Computed values

orthorhombic sodium germanate (#36)
functional: r2SCANh
calculated band gap: 4.71 eV

Na4FeO4 (C2/c)
functional: r2SCANh
calculated band gap: 1.55 eV

NaLi(BF4)2 (R32)
functional: hybrid DFT (HSE06)
calculated band gap: 9.96 eV

monoclinic Be2FeSi2 (#12)
functional: DFT (r2SCAN)
calculated band gap: 0.00 eV

monoclinic Al2CdLi2Te5 (#8)
functional: HSEsol
calculated band gap: 2.03 eV

BaZrTeSe2 (Pnma)
functional: hybrid DFT (HSE06)
calculated band gap: 0.56 eV

trigonal Nb4Hf3Ba8O24 (#164)
functional: DD-r2SCANH with spin-orbit coupling
calculated band gap: 5.48 eV

monoclinic Sn2Ti5Se12 (#12)
functional: hybrid DFT (HSE06)
calculated band gap: 0.36 eV